{"compound": "V-Mo-Pd compound V2MoPd", "space_group": "P4/mmm", "system": "(110) face, film 8.7 angstroms in thickness", "method": "r2SCAN+SOC", "density of states within about 0.2 eV of the Fermi energy [states/eV per atom]": 0.878}
{"compound": "RuNi4Al5", "space_group": "P4/m", "method": "MACE-MPA-0 (machine-learned potential)", "modulus of rigidity (Hill average) [GPa]": 79.71, "VRH Young's modulus [GPa]": 207.2, "elastic tensor component C11 [GPa]": 272.2, "elastic tensor component C12 [GPa]": 97.29, "elastic tensor component C13 [GPa]": 143.9, "elastic tensor component C33 [GPa]": 240.0}
{"compound": "antiperovskite Cr3NAs (100)", "system": "film 7.9 angstroms in thickness", "method": "DFT (PBEsol)", "remark": "doubtful: the cells may be in different spin or electronic states, so their differences needn't come from the stated change", "work function φ [eV]": 3.40}
{"compound": "HfCoSi (hafnium cobalt silicide)", "space_group": "Pnma", "system": "(010) face, film 3.8 angstroms in thickness", "method": "vdW-DF-C09", "density of states within about 0.2 eV of the Fermi energy [states/eV per atom]": 0.976}
{"compound": "Ba2InTe4", "space_group": "P21/m", "method": "r2SCAN meta-GGA", "V/N [Å³ per atom]": 38.8}
{"compound": "Si6Ge5S", "space_group": "Cm", "system": "close pair", "method": "r2SCAN meta-GGA", "remark": "doubtful", "pair association energy (negative favors association) [eV]": -1.339}
{"compound": "H3OBr", "space_group": "R3m", "system": "sheet, 2L", "method": "r2SCAN+rVV10", "remark": "doubtful", "ionization potential (IP) [eV]": 7.97}
{"compound": "Cs2RhF4Cl2 (100)", "space_group": "I4/mmm", "system": "film 6.9 angstroms in thickness", "method": "r2SCAN meta-GGA", "ionization potential (IP) [eV]": 6.67}
{"compound": "Ta-Nb-W compound TaNbW2", "space_group": "Fm-3m", "method": "r2SCAN meta-GGA", "lattice parameter along the a axis [angstrom]": 6.454}
{"compound": "Yb6O6Se2S", "space_group": "P-31m", "method": "r2SCAN meta-GGA", "onset of the high-absorption region (α ≥ 10/μm) [eV]": 4.666, "R(589 nm) [%]": 15.95, "optical constant n at 589 nm": 2.330, "extinction coefficient at 589 nm": 0.000, "optical constant n at 193 nm": 2.978, "extinction coefficient at 193 nm": 0.959}
{"compound": "Mn2Cr3GaS8 (manganese chromium gallium sulfide)", "space_group": "R-3m", "system": "neutral Vac_Cr defect, 28 atoms/cell", "method": "HSE06 hybrid DFT", "calculated maximum bandgap in the neighbourhood of the Fermi energy [eV]": 0.454, "calculated occupied-unoccupied gap [eV]": 0.000, "net magnetic moment of the simulation cell (spin only) [Bohr magnetons]": 2, "maximum local spin moment [Bohr magnetons]": 4.254}
{"compound": "MnCo2Al", "space_group": "Fm-3m", "system": "Pb substituting for Mn, 25% Pb", "method": "r2SCAN+rVV10", "density of states within about 0.4 eV of the Fermi energy [states/eV per atom]": 0.671, "spin polarisation near the Fermi level [%]": 9.94, "net magnetic moment of the simulation cell (spin only) [Bohr magnetons]": 14.86, "maximum local spin moment [Bohr magnetons]": 3.190}
{"compound": "InAlPSb (010)", "space_group": "Cc", "system": "film 12.7 angstroms in thickness", "method": "HSE06 hybrid DFT", "E_vac − E_CBM [eV]": 3.84}
{"compound": "Pd-Ag compound Pd4Ag5", "space_group": "I4/mmm", "system": "(001) face, film 7.9 angstroms in thickness", "method": "r2SCAN meta-GGA", "remark": "doubtful", "density of states within about 0.2 eV of the Fermi energy [states/eV per atom]": 0.438}
{"compound": "YAlCO", "space_group": "P63mc", "system": "(11-20) surface, 3.4 Å film", "method": "HSE06 hybrid DFT", "ionization potential (IP) [eV]": 3.93}
{"compound": "ZrPdGe", "space_group": "P21/m", "method": "DFT (PBEsol)", "density of states within about 0.4 eV of the Fermi energy [states/eV per atom]": 0.359}